First-principles data

According to PBE, the trigonal Nb₃VC₂ (112̄0) surface (P3m1) (9.3 Å film) has a work function of 3.33 eV.

According to PBE+U, a slab cut parallel to the (100) plane of VO₂ (about 9 Å thick, with Se for the outermost O) has a work function of 5.46 eV.

According to r²SCAN+D3(BJ), the (010) surface of SnSi2CGe2 (Cm) (7.4 Å film) has a CBM depth below vacuum of 4.38 eV.

According to PBEsol, Sb substituting for In in LaIn3 (Pm-3m) (16.7% Sb) has an average DOS within approximately ±0.4 eV of the Fermi level of 0.536 states/eV per atom.

At the PBEsol level, trigonal ZrTiN₂ (P3m1) shows an a-axis length of 3.045 Å and a unit-cell edge length c of 5.256 Å.

According to LDA, a freestanding sheet of tetragonal Mn₂SeTe (P4mm) (1 layer) has a net spin moment of 0.70 μB per atom.

According to r2SCAN, W substituting for Mo in MoGeSi (Cmcm) (25% W) has an average DOS within approximately ±0.4 eV of the Fermi level of 0.147 states/eV per atom.

According to MS2, a freestanding sheet of Ge₄H (with F for the outermost H) has a CBM depth below vacuum of 6.78 eV.